| formula | symmetry | system | method | remark | work function [eV] |
|---|---|---|---|---|---|
| Mg5Pt6Al (001) | Immm | 12.4 Å film | OFR2 | - | 4.12 |
| Pd5Ni (110) | P4/mmm | 3.8 Å film | BEEF-vdW | - | 5.28 |
| YCuPb (10-10) | P6_3mc | 15.8 Å film | r2SCAN meta-GGA | - | 4.39 |
| YRu2CP (100) | Cmcm | 5.6 Å film | HSE06 hybrid DFT | - | 4.02 |
| TaPtNiCu (100) | I-4m2 | 7.5 Å film | GAM | - | 4.63 |
| LaIrPtSi2 | P4/nmm | (100) surface, 4.2 Å film | N12-SX | - | 3.85 |
| VWGeSi3 (110) | P4mm | 6.8 Å film | HSE06 hybrid DFT | - | 4.27 |
| Co2Pt2Cu3 (001) | C2/m | 11.9 Å film | r2SCAN meta-GGA | - | 4.43 |
| SrRuSn3 (100) | I4mm | 9.6 Å film | HSE06 hybrid DFT | - | 3.85 |
| YScAgCu | - | slab cut parallel to the (110) plane, about 10 Å thick, with La for the outermost Y | DFT-LDA | - | 3.15 |
| PdSn4 (100) | P4/nbm | 12.9 Å film | DFT-LDA | - | 4.44 |
| RhAu8 | I4/mmm | (001) surface, 8.1 Å film | r2SCAN meta-GGA | - | 5.24 |
| Li2AuSn2 (001) | I4_1/amd | 4.9 Å film | DFT (PBEsol) | - | 3.42 |
| Tl2CdGeS4 (001) | I-42m | 13.0 Å film | DFT (PBEsol) | - | 5.44 |
| Heusler TiPd2Sn (110) | - | 6.8 Å film | TM | - | 4.45 |
| Au2GaSb (110) | I-42d | 9.6 Å film | DFT (PBEsol) | doubtful: the cell's symmetry or starting geometry may have kept it from a lower structure | 4.66 |